Computed values

[DD-PBE0 on HSE06 geometries] 4H-SiC, B–P defect pair (B_C–P_C), 4H polytype, charge +1, spin 1/2, on the quasi-cubic site of C and the quasi-cubic site of C, about C1 symmetry, nucleus: Si with 2 C at 1.84 to 1.85 Å, 1 B at 1.93 Å and 1 P at 2.17 Å, 1.93 Å from the atom with the most spin: net spin on the atom (in its Voronoi cell) = 0.043 electrons
[r2SCAN on r2SCAN+rVV10 geometries] V-doped 2H-WSe2 (P63/mmc, 12.5% of W sites substituted, 2.0×10²¹ cm⁻³), bulk layered host at its undoped r2SCAN+rVV10 lattice constants, regularly spaced neutral dopants, without spin-orbit effects (remark: not checked against measurements): spectral weight kept by the unfolded band (at the Fermi surface) = 80 %, share of the band on V (at the Fermi surface) = 25 %, share of the band on the replaced atom before doping (at the Fermi surface) = 9.4 %
[G0W0 from r2SCAN + r2SCAN+rVV10 relaxation energies] 1T-HfS2 (space group P-3m1), Au on Hf's site (remark: spin-orbit coupling matters here, and is left out; less sure for a partly filled d or f shell; a charge may not be stable; not converged with the cell's size; not checked against measurements): transition level above valence band (+1/0) = 0.63 eV
[LDA on r2SCAN+rVV10 geometries] F dopant on the O sublattice at the (21-30)-plane 180° domain wall in wurtzite ZnO, kinked IDB*, kink spacing 2½ cells, migrating by kink motion, charge state +1, one defect per 89 Å² of wall (remark: not checked against measurements; uncorrected for its images' field, which can attract the wall): binding energy to the wall (positive if they attract) = 0.157 eV, size of its energy difference between the two domains = 0.001 eV
[optB88-vdW//rev-vdW-DF2] decomposition of AlCl3* to AlCl2* + Cl* over Al/Ir-terminated IrAl(110) in the presence of coadsorbed CH2CHCH2 (2.9 nm⁻²), 1.02 nm² of surface per periodic cell (remark: the same calculation in rev-vdW-DF2 missed its lab check on clean surfaces' barriers; the saddle has no imaginary mode on a rigid slab; the clean surface's value is doubtful): energy of the transition state less that on the clean surface, both relative to the gas = -0.23 eV
[PBEsol on r2SCAN+rVV10 geometries] free-standing ZrO2 slab (parent phase: polar orthorhombic Pca21, orientation: (001), cation layers: 6), polar axis ∥ c, per 1×2 cell of 53 Å²: 2 OH⁻ on the positive face, 2 H⁺ on the negative face, 1 Mg-for-Zr substitutions, 1 O vacancy, with Mg in the surface cation layer at the negative end of the polarization (remark: not checked against measurements; sensitive to the arrangement of H): change on doping in the vacuum-level step (polarization's positive face minus polarization's negative face) = -1.00 eV
[HSE06 band edges on the r2SCAN+rVV10 line-up] (0001)-oriented WZ GaN between two shorted SrVO3(001) electrodes terminated by SrO planes, monodomain film of 8 cation layers, SrVO3 in the cubic perovskite structure strained to match it, abrupt interfaces (remark: this method missed its lab check; an electrode reconstructed; sensitive to spin; carriers spilled into the film in r2SCAN+rVV10, so barriers and fields reflect a pinned band edge, not the interface; in GaN, electron barriers came out too high and hole barriers too low): electron barrier (interface that the polarization points away from) = 2.98 eV, electron barrier (interface that the polarization points toward) = -0.02 eV, hole barrier (interface that the polarization points away from) = 0.26 eV, hole barrier (interface that the polarization points toward) = 3.26 eV
[HSE] Al3InAs4 (space group P-43m, cubic), substitutional Ge impurity at the As site (Ge_As), ordered phase of the alloy (remark: not checked against measurements): zero phonon line (electron capture at charge 0) = 1.72 eV, relaxation energy (electron capture at charge 0) = 0.29 eV, mean phonon energy (electron capture at charge 0) = 28 meV, lower bound on the Huang Rhys factor (electron capture at charge 0) = 10.5, classical barrier to nonradiative capture (electron capture at charge 0) = 1.75 eV, emission peak if radiative (electron capture at charge 0) = 1.43 eV
[r²SCAN] β-Ga2O3, Hf–H defect pair (Hf_Ga–H_i), lowest formation energy configuration for each q (remark: the pair may not be bound; not checked against measurements): transition level above valence band (+2/0) = 2.92 eV, pressure coefficient of the transition level's height above the valence band (+2/0) = 3 meV/GPa, pressure coefficient of the transition level's depth below the conduction band (+2/0) = 42 meV/GPa
[r2SCAN+rVV10] clean Mo(110), C atom (bonded to H and 2 C, and to Mo of the surface) of intact adsorbed HfCp(NMe2)3, surface coverage 0.89 nm⁻² (remark: partly dissociated, with a bond stretched by over 18%): bond length C-H = 1.09 Å, shortest bond length C-C = 1.49 Å, longest bond length C-C = 1.51 Å, bond length C-Mo (to the surface) = 2.29 Å, height above the adsorbate-free surface's top heavy atom = 2.1 Å
[HSE06 on r2SCAN geometries] amorphous multicomponent oxide with In, Ga and Zn cations in a mole ratio of 5:1:6, In atom (bonded to 7 O; 3.95 Å from the defect) at an O vacancy with one H 2.5 Å away (charge -1; as H on metal; the missing O was bonded to 3 In; the metals nearest to the vacant site are In at 1.9 Å, In at 2.2 Å, In at 2.4 Å, In at 2.5 Å and Ga at 3.6 Å) (remark: such values missed their lab check, which had only other elements; a learned potential made the glass; it may ionize in a larger cell; metals trap two of the electrons, and in HSE06 such forms are almost never as stable as charge +1; includes a lasting rearrangement of the glass): quadrupole coupling C_Q of ¹¹⁵In = -183 MHz
[r²SCAN] non-crystalline InGaZnO4 formed by cooling at 270 kelvin per picosecond, Zn atom (with a share of the trapped electrons; neighbours O at 1.91, 1.94 and 2.07 Å; nearest metal In at 2.66 Å; 1.99 Å from the defect) at an O vacancy with one H 3.5 Å away (charge -1; as H on metal; the missing O was bonded to 1 In and 3 Zn; the metals nearest to the vacant site are In at 1.6 Å, In at 1.8 Å, Zn at 2.0 Å, Zn at 3.6 Å and In at 3.9 Å) (remark: a learned potential made the glass; metals trap two of the electrons, and in HSE06 such forms are almost never as stable as charge +1; includes a lasting rearrangement of the glass): gain of s electrons in the atom's sphere (relative to the same atom without the defect) = 0.04